First-principles data

Task: estimate the r²SCAN result for Sr3Ga3Ge2NbO14 [P321].
Answer: static dielectric constant κ 14.9

Q: What does r²SCAN+SOC give for the calcium gallium nitride Ca6GaN5 [P63/mcm] (remark: The undoped crystal's own electrons and holes change the coefficient by 10 μV/K or more up to 10¹⁹ per cm³ at 900 K, and the second set's often at heavier doping and lower temperature too. Those values, of which some even have their sign reversed, hang on the gap, and on giving electrons and holes the same relaxation time. r2SCAN usually makes a gap too narrow. HSE06 gives these bands a gap of 1.63 eV)?
A: The undoped Seebeck coefficient α at 600 K (scattering rate ∝ DOS) is -860 μV/K and the undoped Seebeck coefficient α at 900 K (scattering rate ∝ DOS) is -554 μV/K.

Task: estimate the r²SCAN result for Ag6Te2Se [C2/m] (remark: has imaginary modes; without LO-TO splitting).
Answer: highest Γ-point phonon frequency 154 cm⁻¹

Q: What does r²SCAN+SOC give for BaPd2S4 [P21/m] (remark: The undoped crystal's own electrons and holes change the coefficient by 10 μV/K or more up to 10¹⁸ per cm³ at 900 K, and the second set's often at heavier doping and lower temperature too. Those values hang on the gap, and on giving electrons and holes the same relaxation time. r2SCAN usually makes a gap too narrow. HSE06 gives these bands a gap of 1.78 eV)?
A: The intrinsic σ/τ along the most conductive axis at 600 K is 0.00051 ×10¹⁸ per Ω m s, the intrinsic σ/τ along the most conductive axis at 900 K is 0.026 ×10¹⁸ per Ω m s, the relaxation-time-normalized conductivity at 600 K (undoped, second-highest principal value) is 0.00025 ×10¹⁸ per Ω m s, the relaxation-time-normalized conductivity at 900 K (undoped, second-highest principal value) is 0.013 ×10¹⁸ per Ω m s, the undoped electrical conductivity normalised by relaxation time τ (third principal axis, 600 K) is 0.00021 ×10¹⁸ per Ω m s and the undoped electrical conductivity normalised by relaxation time τ (third principal axis, 900 K) is 0.011 ×10¹⁸ per Ω m s.

Q: What does HSE06+SOC give for holes in Cu2ZnTiS4 [I-42m]?
A: The Seebeck coefficient α for a doping density of 1e+18/cm³ at 900 K is 799 μV/K, the Seebeck coefficient α for a doping density of 1e+19/cm³ at 900 K is 602 μV/K, the Seebeck coefficient α for a doping density of 1e+20/cm³ at 900 K is 404 μV/K and the Seebeck coefficient α for a doping density of 1e+21/cm³ at 900 K is 214 μV/K.

Task: estimate the r²SCAN result for BeSnAsP [Cc] (at T = 300 K).
Answer: cutoff frequency for 50% of the phonon heat transport 48 cm⁻¹ and cutoff frequency for 90% of the phonon heat transport 94 cm⁻¹

Q: What does HSE06+SOC give for holes in SrIr2P2 [P3221]?
A: The Seebeck coefficient α for a doping density of 1e+18/cm³ at 600 K is 49 μV/K, the Seebeck coefficient α for a doping density of 1e+19/cm³ at 600 K is 428 μV/K, the Seebeck coefficient α for a doping density of 1e+20/cm³ at 600 K is 299 μV/K and the Seebeck coefficient α for a doping density of 1e+21/cm³ at 600 K is 119 μV/K.

Task: estimate the r²SCAN result for RbNbO3 [P-1] (at 300 K).
Answer: median speed of heat-carrying phonons along the highest-κ direction 1.4 km s⁻¹ and τ_median of heat carriers along the axis of largest κ 0.68 ps

Task: estimate the r²SCAN+rVV10 result for YInSeS [R3m].
Answer: cV(298 K) 0.303 J g⁻¹ K⁻¹

Task: estimate the HSE06+SOC result for mobile holes (h⁺) in silver indium zirconium sulfide AgInZrS4 [Imma].
Answer: Seebeck coefficient α for a doping density of 1e+18/cm³ at 600 K 726 μV/K, Seebeck coefficient α for a doping density of 1e+19/cm³ at 600 K 528 μV/K, Seebeck coefficient α for a doping density of 1e+20/cm³ at 600 K 333 μV/K and Seebeck coefficient α for a doping density of 1e+21/cm³ at 600 K 149 μV/K

Task: estimate the r²SCAN result for Li3AsO4 [Pmn21].
Answer: highest polar LO phonon frequency 899 cm⁻¹

Q: What does r²SCAN+SOC give for electrons in the conduction band of lanthanum hafnium oxide [Cmc21]?
A: The Seebeck coefficient α for a doping density of 1e+18/cm³ at 300 K is -609 μV/K, the Seebeck coefficient α for a doping density of 1e+19/cm³ at 300 K is -411 μV/K, the Seebeck coefficient α for a doping density of 1e+20/cm³ at 300 K is -217 μV/K and the Seebeck coefficient α for a doping density of 1e+21/cm³ at 300 K is -39 μV/K.